Relaxed structures from a DFT study of the reaction Pt(MeCp)Me3 → C9H15Pt* + H* (dissociative adsorption) on Pt(111), with a quarter layer of O in fcc hollows (2×2)

They can include metastable forms and reference structures, such as a clean host or a free molecule. Learned potentials proposed many of the starting structures, and made any amorphous part.

A slab (C9H16O4Pt65), relaxed in r2SCAN+rVV10 with the first 32 atoms held:
94
Lattice="11.1024 0 0 -5.5512 9.615 0 0 0 27.5" pbc="T T F"
Pt 0 1.603 6
Pt 2.776 1.603 6
Pt 5.551 1.603 6
Pt 8.327 1.603 6
Pt -1.388 4.006 6
Pt 1.388 4.006 6
Pt 4.163 4.006 6
Pt 6.939 4.006 6
Pt -2.776 6.41 6
Pt 0 6.41 6
Pt 2.776 6.41 6
Pt 5.551 6.41 6
Pt -4.163 8.814 6
Pt -1.388 8.814 6
Pt 1.388 8.814 6
Pt 4.163 8.814 6
Pt 1.388 0.801 8.266
Pt 4.163 0.801 8.266
Pt 6.939 0.801 8.266
Pt 9.715 0.801 8.266
Pt 0 3.205 8.266
Pt 2.776 3.205 8.266
Pt 5.551 3.205 8.266
Pt 8.327 3.205 8.266
Pt -1.388 5.609 8.266
Pt 1.388 5.609 8.266
Pt 4.163 5.609 8.266
Pt 6.939 5.609 8.266
Pt -2.776 8.012 8.266
Pt 0 8.012 8.266
Pt 2.776 8.012 8.266
Pt 5.551 8.012 8.266
Pt 2.783 0.006 10.492
Pt 11.094 0.005 10.492
Pt 4.162 2.395 10.491
Pt 9.714 2.395 10.489
Pt 0.007 4.812 10.49
Pt 2.768 4.812 10.492
Pt 5.555 4.81 10.501
Pt 8.32 4.811 10.5
Pt 1.39 7.226 10.523
Pt 6.938 7.208 10.501
Pt 0.015 9.606 10.528
Pt 2.764 9.605 10.524
Pt 1.383 2.408 10.613
Pt 6.939 2.411 10.613
Pt -1.394 7.207 10.614
Pt 4.17 7.208 10.62
Pt -1.392 4.008 12.726
Pt 4.164 4.006 12.729
Pt -4.162 8.815 12.729
Pt 2.71 1.642 12.845
Pt 5.594 1.641 12.835
Pt 8.29 1.639 12.821
Pt -0.051 6.425 12.824
Pt 2.833 6.426 12.842
Pt -1.402 8.757 12.835
Pt 4.18 8.757 12.843
Pt 0.05 1.636 12.855
Pt 1.384 3.95 12.856
Pt 6.939 3.952 12.867
Pt -2.73 6.436 12.865
Pt 5.508 6.435 12.867
Pt 1.388 8.815 12.909
O 4.142 0.812 13.979
O 9.72 0.802 14.001
O 1.388 5.609 14.003
O 6.941 5.607 14.021
H 2.432 8.168 15.127
C 1.505 8.75 15.139
H 7.855 1.219 15.541
H -0.008 7.118 15.562
C 7.054 0.507 15.673
C 0.273 8.154 15.677
H 4.666 2.512 15.974
C 5.823 0.774 16.285
C -0.483 9.151 16.297
C 5.327 2.097 16.742
H -1.489 9.04 16.676
H 6.148 2.799 16.888
Pt 1.442 8.807 17.584
H 4.025 8.893 17.618
H 4.751 2.018 17.666
H 2.096 6.302 17.738
C 3.293 9.28 18.331
H 8.942 0.749 18.395
C 1.626 6.963 18.471
H 0.635 6.579 18.718
H 3.471 8.837 19.31
H 6.434 0.928 19.432
H 2.238 6.996 19.372
H -0.316 9.209 19.442
C 0.742 9.463 19.393
H 1.278 8.986 20.211

A slab (C9H16O4Pt65), relaxed in r2SCAN+rVV10 with the first 32 atoms held:
94
Lattice="11.1024 0 0 -5.5512 9.615 0 0 0 27.5" pbc="T T F"
Pt 0 1.603 6
Pt 2.776 1.603 6
Pt 5.551 1.603 6
Pt 8.327 1.603 6
Pt -1.388 4.006 6
Pt 1.388 4.006 6
Pt 4.163 4.006 6
Pt 6.939 4.006 6
Pt -2.776 6.41 6
Pt 0 6.41 6
Pt 2.776 6.41 6
Pt 5.551 6.41 6
Pt -4.163 8.814 6
Pt -1.388 8.814 6
Pt 1.388 8.814 6
Pt 4.163 8.814 6
Pt 1.388 0.801 8.266
Pt 4.163 0.801 8.266
Pt 6.939 0.801 8.266
Pt 9.715 0.801 8.266
Pt 0 3.205 8.266
Pt 2.776 3.205 8.266
Pt 5.551 3.205 8.266
Pt 8.327 3.205 8.266
Pt -1.388 5.609 8.266
Pt 1.388 5.609 8.266
Pt 4.163 5.609 8.266
Pt 6.939 5.609 8.266
Pt -2.776 8.012 8.266
Pt 0 8.012 8.266
Pt 2.776 8.012 8.266
Pt 5.551 8.012 8.266
Pt 2.784 0.003 10.49
Pt 11.096 0.004 10.489
Pt 4.164 2.395 10.492
Pt 9.715 2.395 10.492
Pt 0.009 4.812 10.491
Pt 2.768 4.812 10.491
Pt 5.555 4.81 10.501
Pt 8.324 4.809 10.5
Pt 1.388 7.229 10.529
Pt 6.939 7.204 10.5
Pt 0.014 9.609 10.523
Pt 2.761 9.609 10.524
Pt 1.389 2.398 10.613
Pt 6.94 2.412 10.619
Pt -1.394 7.207 10.614
Pt 4.17 7.207 10.614
Pt -1.386 4.007 12.727
Pt 4.163 4.007 12.728
Pt -4.162 8.81 12.726
Pt 5.595 1.644 12.84
Pt 8.286 1.646 12.842
Pt 1.39 3.931 12.845
Pt -0.055 6.426 12.836
Pt 2.83 6.428 12.837
Pt -1.399 8.761 12.826
Pt 4.177 8.763 12.822
Pt 0.054 1.629 12.853
Pt 2.725 1.628 12.854
Pt 6.939 3.957 12.865
Pt -2.73 6.437 12.866
Pt 5.504 6.437 12.868
Pt 1.389 8.813 12.91
O 4.164 0.802 14.001
O 9.719 0.807 14
O 1.388 5.585 13.981
O 6.939 5.611 14.02
H 6.899 0.43 15.128
C 1.394 8.951 15.14
H 3.599 8.613 15.543
H -0.774 8.447 15.565
C 0.265 8.178 15.682
C 2.584 8.269 15.674
H 3.143 5.202 15.977
C 0.757 7.029 16.304
C 2.206 7.069 16.289
C 3.11 5.983 16.745
H 0.163 6.213 16.689
H 4.127 6.348 16.891
H 8.508 1.338 17.551
Pt 1.415 8.882 17.582
H 2.757 5.522 17.67
H 5.279 1.227 17.754
C 8.328 0.602 18.339
C 5.48 0.398 18.437
H -0.971 9.407 18.545
H 9.261 0.085 18.568
H 7.961 1.106 19.232
H 5.77 0.795 19.41
H 2.472 7.367 19.399
C 1.556 7.96 19.405
H 0.682 7.321 19.521
H 1.593 8.693 20.207

A slab (C9H16O4Pt65), relaxed in r2SCAN+rVV10 with the first 32 atoms held:
94
Lattice="11.1024 0 0 -5.5512 9.615 0 0 0 27.5" pbc="T T F"
Pt 0 1.603 6
Pt 2.776 1.603 6
Pt 5.551 1.603 6
Pt 8.327 1.603 6
Pt -1.388 4.006 6
Pt 1.388 4.006 6
Pt 4.163 4.006 6
Pt 6.939 4.006 6
Pt -2.776 6.41 6
Pt 0 6.41 6
Pt 2.776 6.41 6
Pt 5.551 6.41 6
Pt -4.163 8.814 6
Pt -1.388 8.814 6
Pt 1.388 8.814 6
Pt 4.163 8.814 6
Pt 1.388 0.801 8.266
Pt 4.163 0.801 8.266
Pt 6.939 0.801 8.266
Pt 9.715 0.801 8.266
Pt 0 3.205 8.266
Pt 2.776 3.205 8.266
Pt 5.551 3.205 8.266
Pt 8.327 3.205 8.266
Pt -1.388 5.609 8.266
Pt 1.388 5.609 8.266
Pt 4.163 5.609 8.266
Pt 6.939 5.609 8.266
Pt -2.776 8.012 8.266
Pt 0 8.012 8.266
Pt 2.776 8.012 8.266
Pt 5.551 8.012 8.266
Pt 2.783 0.004 10.492
Pt 5.545 0.004 10.489
Pt 8.333 0.003 10.5
Pt 11.099 0.002 10.501
Pt -1.387 2.4 10.5
Pt 4.162 2.419 10.523
Pt 0.008 4.812 10.492
Pt 2.788 4.798 10.523
Pt 5.536 4.799 10.529
Pt 8.319 4.813 10.491
Pt 1.388 7.203 10.489
Pt 6.94 7.202 10.492
Pt 1.382 2.4 10.619
Pt 6.945 2.4 10.614
Pt -1.383 7.215 10.614
Pt 4.164 7.218 10.614
Pt -1.389 4.007 12.728
Pt -4.164 8.813 12.729
Pt 1.391 8.816 12.725
Pt 2.72 1.618 12.841
Pt 5.602 1.618 12.824
Pt 1.372 3.949 12.841
Pt 6.953 3.95 12.836
Pt -2.711 6.448 12.846
Pt 2.813 6.447 12.823
Pt 5.51 6.448 12.838
Pt 0.044 1.627 12.866
Pt 8.281 1.629 12.864
Pt 4.164 4.009 12.908
Pt -0.05 6.443 12.855
Pt -1.384 8.756 12.855
Pt 4.164 8.759 12.867
O 4.164 0.8 14.003
O 9.713 0.8 14.019
O 1.383 5.609 14.001
O 6.96 5.619 13.983
H 3.104 3.383 15.121
C 4.04 3.949 15.14
H 5.525 2.29 15.554
H 3.274 6.042 15.555
C 5.261 3.33 15.677
C 4.063 5.317 15.684
H 6.469 7.29 16.004
C 6.032 4.31 16.306
C 5.297 5.559 16.3
H 7.035 4.181 16.685
C 5.811 6.87 16.772
H 4.999 7.578 16.939
H 1.531 4.27 17.504
Pt 4.094 3.982 17.58
H 6.396 6.77 17.688
H 3.263 1.528 17.777
C 2.241 4.476 18.309
C 3.875 2.134 18.451
H 2.212 5.54 18.55
H 4.856 1.67 18.56
H 1.975 3.893 19.19
H 3.389 2.189 19.424
C 4.796 4.587 19.405
H 4.878 5.674 19.378
H 5.773 4.13 19.551
H 4.119 4.285 20.201

A slab (C9H16O4Pt65), relaxed in r2SCAN+rVV10 with the first 32 atoms held:
94
Lattice="11.1024 0 0 -5.5512 9.615 0 0 0 27.5" pbc="T T F"
Pt 0 1.602 6
Pt 2.776 1.602 6
Pt 5.551 1.602 6
Pt 8.327 1.602 6
Pt -1.388 4.006 6
Pt 1.388 4.006 6
Pt 4.163 4.006 6
Pt 6.939 4.006 6
Pt -2.776 6.41 6
Pt 0 6.41 6
Pt 2.776 6.41 6
Pt 5.551 6.41 6
Pt -4.163 8.814 6
Pt -1.388 8.814 6
Pt 1.388 8.814 6
Pt 4.163 8.814 6
Pt 1.388 0.801 8.266
Pt 4.163 0.801 8.266
Pt 6.939 0.801 8.266
Pt 9.715 0.801 8.266
Pt 0 3.205 8.266
Pt 2.776 3.205 8.266
Pt 5.551 3.205 8.266
Pt 8.327 3.205 8.266
Pt -1.388 5.609 8.266
Pt 1.388 5.609 8.266
Pt 4.163 5.609 8.266
Pt 6.939 5.609 8.266
Pt -2.776 8.012 8.266
Pt 0 8.012 8.266
Pt 2.776 8.012 8.266
Pt 5.551 8.012 8.266
Pt 2.782 0.003 10.489
Pt 5.542 0.004 10.49
Pt 8.331 0.003 10.499
Pt 11.097 0.004 10.5
Pt 4.165 2.42 10.522
Pt 9.715 2.4 10.5
Pt 0.008 4.813 10.492
Pt 2.79 4.799 10.53
Pt 5.539 4.8 10.523
Pt 8.32 4.812 10.492
Pt 1.387 7.201 10.491
Pt 6.938 7.202 10.491
Pt 1.381 2.403 10.614
Pt 6.946 2.401 10.617
Pt -1.392 7.211 10.615
Pt 4.162 7.218 10.616
Pt -1.386 4.006 12.73
Pt -4.167 8.814 12.726
Pt 1.387 8.815 12.721
Pt 2.725 1.616 12.817
Pt 5.609 1.618 12.836
Pt 1.376 3.953 12.842
Pt 6.953 3.95 12.839
Pt -0.062 6.444 12.849
Pt 5.51 6.447 12.829
Pt 2.815 6.451 12.841
Pt 0.048 1.631 12.868
Pt 8.284 1.629 12.863
Pt 4.16 4.007 12.907
Pt -2.727 6.441 12.856
Pt -1.391 8.751 12.851
Pt 4.163 8.762 12.863
O 4.168 0.795 13.994
O 9.716 0.801 14.018
O 1.371 5.621 13.993
O 6.939 5.608 14.003
H 5.239 3.39 15.102
C 4.276 3.91 15.13
H 2.86 2.182 15.522
H 4.964 6.019 15.589
C 3.088 3.227 15.672
C 4.201 5.264 15.703
H 0.175 4.292 16.044
C 2.264 4.153 16.321
C 2.976 5.415 16.355
C 0.878 3.925 16.801
H 2.593 6.329 16.785
H 0.679 2.863 16.95
H 5.26 1.492 17.441
Pt 4.257 3.869 17.566
H 6.808 4.314 17.695
H 0.675 4.463 17.728
C 4.733 1.997 18.255
C 6.006 4.552 18.399
H 3.818 1.448 18.484
H 5.947 5.634 18.525
H 5.37 2.032 19.137
H 2.443 3.707 19.406
H 6.218 4.084 19.36
C 3.434 4.162 19.419
H 3.363 5.236 19.586
H 4.045 3.7 20.191

A slab (C9H16O4Pt65), relaxed in r2SCAN+rVV10 with the first 32 atoms held:
94
Lattice="11.1024 0 0 -5.5512 9.615 0 0 0 27.5" pbc="T T F"
Pt 0 1.603 6
Pt 2.776 1.603 6
Pt 5.551 1.603 6
Pt 8.327 1.603 6
Pt -1.388 4.006 6
Pt 1.388 4.006 6
Pt 4.163 4.006 6
Pt 6.939 4.006 6
Pt -2.776 6.41 6
Pt 0 6.41 6
Pt 2.776 6.41 6
Pt 5.551 6.41 6
Pt -4.163 8.814 6
Pt -1.388 8.814 6
Pt 1.388 8.814 6
Pt 4.163 8.814 6
Pt 1.388 0.801 8.266
Pt 4.163 0.801 8.266
Pt 6.939 0.801 8.266
Pt 9.715 0.801 8.266
Pt 0 3.205 8.266
Pt 2.776 3.205 8.266
Pt 5.551 3.205 8.266
Pt 8.327 3.205 8.266
Pt -1.388 5.609 8.266
Pt 1.388 5.609 8.266
Pt 4.163 5.609 8.266
Pt 6.939 5.609 8.266
Pt -2.776 8.012 8.266
Pt 0 8.012 8.266
Pt 2.776 8.012 8.266
Pt 5.551 8.012 8.266
Pt 0 0.004 10.493
Pt 2.772 0.008 10.494
Pt 5.548 0.005 10.481
Pt 8.332 0.002 10.482
Pt -1.386 2.411 10.492
Pt 4.165 2.411 10.492
Pt 0 4.813 10.494
Pt 2.777 4.813 10.493
Pt 1.388 7.209 10.49
Pt 1.386 2.414 10.613
Pt 6.945 2.397 10.592
Pt 5.578 4.822 10.57
Pt 8.307 4.829 10.567
Pt -1.383 7.217 10.602
Pt 4.155 7.216 10.603
Pt 6.936 7.201 10.553
Pt -1.391 4.023 12.738
Pt 4.169 4.025 12.736
Pt -4.168 8.832 12.749
Pt 1.389 8.821 12.723
Pt 5.612 1.645 12.798
Pt 8.284 1.631 12.799
Pt -0.05 6.453 12.82
Pt 2.827 6.451 12.824
Pt -1.377 8.772 12.796
Pt 4.156 8.762 12.813
Pt 0.047 1.645 12.856
Pt 2.727 1.652 12.852
Pt 1.387 3.968 12.861
Pt 6.937 4.039 12.943
Pt -2.799 6.419 12.957
Pt 5.554 6.42 12.97
O 4.176 0.829 13.982
O 9.717 0.807 14.001
O 1.386 5.626 14.003
O 6.991 3.859 14.939
C 5.6 6.53 15.043
H 7.098 2.911 15.097
C -2.902 6.539 15.149
H -2.792 5.461 15.301
C 6.873 7.169 15.343
H 5.557 5.487 15.354
H 4.743 7.11 15.385
H -0.871 7.343 15.74
C -1.937 7.507 15.682
C -4.018 8.501 15.772
H -4.794 9.241 15.913
C -2.608 8.695 15.998
H 3.405 0.005 16.307
Pt -3.289 7.084 17.533
H 6.306 5.018 17.83
H -1.806 5.08 18.23
H 5.399 6.47 18.334
C 6.352 5.944 18.41
C -1.942 6.06 18.693
H -0.995 6.601 18.697
H -4.242 9.096 18.844
C -3.486 8.362 19.119
H -2.522 8.843 19.28
H 6.562 5.713 19.453
H -2.298 5.934 19.714
H -3.792 7.822 20.012

A slab (C9H16O4Pt65), relaxed in r2SCAN+rVV10 with the first 32 atoms held:
94
Lattice="11.1024 0 0 -5.5512 9.615 0 0 0 27.5" pbc="T T F"
Pt 0 1.602 6
Pt 2.776 1.602 6
Pt 5.551 1.602 6
Pt 8.327 1.602 6
Pt -1.388 4.006 6
Pt 1.388 4.006 6
Pt 4.163 4.006 6
Pt 6.939 4.006 6
Pt -2.776 6.41 6
Pt 0 6.41 6
Pt 2.776 6.41 6
Pt 5.551 6.41 6
Pt -4.163 8.814 6
Pt -1.388 8.814 6
Pt 1.388 8.814 6
Pt 4.163 8.814 6
Pt 1.388 0.801 8.266
Pt 4.163 0.801 8.266
Pt 6.939 0.801 8.266
Pt 9.715 0.801 8.266
Pt 0 3.205 8.266
Pt 2.776 3.205 8.266
Pt 5.551 3.205 8.266
Pt 8.327 3.205 8.266
Pt -1.388 5.609 8.266
Pt 1.388 5.609 8.266
Pt 4.163 5.609 8.266
Pt 6.939 5.609 8.266
Pt -2.776 8.012 8.266
Pt 0 8.012 8.266
Pt 2.776 8.012 8.266
Pt 5.551 8.012 8.266
Pt 5.538 0.01 10.495
Pt 8.34 0.004 10.494
Pt 4.157 2.4 10.49
Pt 9.717 2.397 10.497
Pt -2.782 4.818 10.478
Pt 0.001 4.811 10.504
Pt 2.769 4.812 10.499
Pt 5.553 4.833 10.502
Pt 1.39 7.212 10.5
Pt -5.532 9.607 10.544
Pt -2.797 9.6 10.526
Pt 1.387 2.408 10.603
Pt 6.931 2.38 10.559
Pt -1.363 7.227 10.571
Pt 4.155 7.218 10.632
Pt 6.912 7.225 10.571
Pt -1.417 4.029 12.745
Pt 4.17 4.015 12.724
Pt 1.375 8.831 12.723
Pt 0.041 1.644 12.846
Pt 2.723 1.637 12.838
Pt 5.614 1.672 12.841
Pt 8.237 1.683 12.831
Pt 6.938 4.056 12.778
Pt -2.807 6.386 12.785
Pt 2.814 6.449 12.825
Pt -1.388 8.743 12.816
Pt 4.151 8.763 12.822
Pt 1.379 3.955 12.861
Pt -0.084 6.444 12.857
Pt 5.572 6.388 12.952
Pt -4.145 8.799 12.987
O 9.669 0.831 13.946
O 4.177 0.812 13.969
O 1.377 5.619 13.993
O 5.569 6.205 14.935
H 5.428 5.265 15.108
C -3.841 8.741 15.096
H -2.84 9.147 15.224
H -3.905 7.673 15.298
C -4.858 9.51 15.765
H 1.594 1.949 15.901
C 0.761 1.296 16.122
H 4.647 7.999 16.15
C 4.983 9.021 16.267
C -0.416 1.644 16.804
C 9.86 0.466 16.896
H -0.663 2.622 17.187
H 8.883 0.418 17.352
H 3.323 0.031 18.031
Pt 0.724 0.044 18.094
H 6.878 7.134 18.149
C 2.625 0.47 18.747
H 2.759 1.553 18.772
C 6.49 7.795 18.927
H 5.513 7.437 19.254
H 2.818 0.061 19.738
H -3.928 7.804 19.774
C 0.155 0.649 19.985
H 10.197 0.428 20.1
H 0.33 1.721 20.072
H 0.724 0.121 20.747
